Q: What does DFT (r2SCAN) give for Ca substituting for Sn in Ti2Sn [P63/mmc] (1 in 12)?
A: The substitution energy E_sub is 3.67 eV.

Task: estimate the HSE06+D3(BJ) result for Br substituting for S in 1T-NbS2 [No. 164] (1 in 18).
Answer: substitution energy E_sub -0.67 eV

Task: estimate the hybrid DFT (HSE06) result for H substituting for O in cubic Gd2O3 (1 in 24).
Answer: substitution energy E_sub 5.78 eV

Task: estimate the DFT (r2SCAN) result for Bi substituting for Sb (site 2 of 2) in ordered Cs0.5Na0.5MgSb [No. 99] (1 in 8).
Answer: substitution energy E_sub 0.39 eV

Task: estimate the hybrid DFT (HSE06) result for Cd substituting for In (next to 11 Au and 1 In) in Au8In3 [No. 12] (1 in 9) (remark: doubtful: it includes the strain energy of another functional's geometry).
Answer: substitution energy E_sub -0.07 eV

Q: What does DFT (r2SCAN) give for Au substituting for Si (6-fold site) in BaSi4O9 [No. 188] (1 in 8)?
A: The substitution energy E_sub is 10.34 eV.

Q: What does PBEsol+D3(BJ) give for Al substituting for Ga in NaGaGeO4 [No. 82] (1 in 5) (remark: doubtful: it includes the strain energy of another functional's geometry)?
A: The substitution energy E_sub is -2.87 eV.

Task: estimate the DFT (r2SCAN) result for Pb substituting for Ti in TiRh3 [Pm-3m] (1 in 8).
Answer: substitution energy E_sub 2.86 eV

Task: estimate the DFT-PBEsol result for Te substituting for In in delafossite AgInO2 [R-3m] (1 in 7).
Answer: substitution energy E_sub 2.89 eV

Q: What does rVV10 give for Ca substituting for In in Bi2Te3-type In2Te3 (1 in 14)?
A: The substitution energy E_sub is -1.88 eV.

Task: estimate the DFT-PBEsol result for Ge substituting for B in SrGa2B2O7 [No. 155] (1 in 8).
Answer: substitution energy E_sub 3.66 eV

Task: estimate the mBEEF result for Na substituting for Ta in Ta2N [No. 162] (1 in 18) (remark: doubtful: it includes the strain energy of another functional's geometry).
Answer: substitution energy E_sub 2.09 eV

Q: What does PET-OMAD-S (machine-learned potential) give for Hf substituting for Ti in TiRuSi [Pnma] (1 in 8)?
A: The substitution energy E_sub is -0.19 eV.

Task: estimate the DFT-PBEsol result for Zn substituting for Mo (6-fold site) in Mo3B2 [No. 127] (1 in 18).
Answer: substitution energy E_sub 2.13 eV

Task: estimate the hybrid DFT (HSE06) result for Pd substituting for Ni (site 2 of 2) in Ni6InSn [P-6m2] (1 in 18) (remark: doubtful: it includes the strain energy of another functional's geometry).
Answer: substitution energy E_sub -0.49 eV

Task: estimate the hybrid DFT (HSE06) result for Pb substituting for In (site 1 of 2) in In4GaAlAs6 [C222] (1 in 8) (remark: doubtful: it includes the strain energy of another functional's geometry).
Answer: substitution energy E_sub 1.57 eV